Computed values

In2ThSe3 (P21/m)
functional: r2SCAN+rVV10
shear modulus: 10 GPa
elastic modulus: 25 GPa

LaScGe (I4/mmm, tetragonal)
functional: GGA-PBEsol
shear modulus: 24 GPa
elastic modulus: 64 GPa

BiFeO3 (R-3, rhombohedral)
functional: r2SCAN+U
shear modulus: 25 GPa
elastic modulus: 60 GPa

Y15WO18(O2)7 (Cm, monoclinic)
functional: r²SCAN
shear modulus: 54 GPa
elastic modulus: 145 GPa

Cs8Cd8In7TiF48 (P-1)
functional: r²SCAN
shear modulus: 17 GPa
elastic modulus: 44 GPa

TlAg2GaSe4 (I-4, tetragonal)
functional: r²SCAN
shear modulus: 14 GPa
elastic modulus: 39 GPa

PdAu7 (Fm-3m, cubic)
functional: r²SCAN
shear modulus: 25 GPa
elastic modulus: 72 GPa

Ni7Si (Fm-3m, cubic)
functional: GGA-PBEsol
shear modulus: 98 GPa
elastic modulus: 259 GPa

fresnoite-type Tl2V3O8
functional: r2SCAN+U
shear modulus: 17 GPa
elastic modulus: 46 GPa

Mg2GeO4 (Imma, orthorhombic)
functional: r²SCAN
shear modulus: 84 GPa
elastic modulus: 214 GPa
lab value: Mg2GeO4 (spinel, Fd-3m): shear modulus 110 GPa (single crystal, 298 K)

AlZr4N3 (P63/mmc, hexagonal)
functional: r²SCAN
shear modulus: 123 GPa
elastic modulus: 304 GPa

ZrNb2C3 (Immm)
functional: r²SCAN
shear modulus: 201 GPa
elastic modulus: 489 GPa

ferroelectric KH2AsO4
functional: r2SCAN+rVV10
shear modulus: 15 GPa
elastic modulus: 40 GPa

K2SiAs2 (Ibam)
functional: r2SCAN+rVV10
shear modulus: 12 GPa
elastic modulus: 31 GPa

GdYAl (Pnma, orthorhombic)
functional: r²SCAN
shear modulus: 25 GPa
elastic modulus: 65 GPa

Nb3C2 (Fddd, orthorhombic)
functional: r²SCAN
shear modulus: 120 GPa
elastic modulus: 307 GPa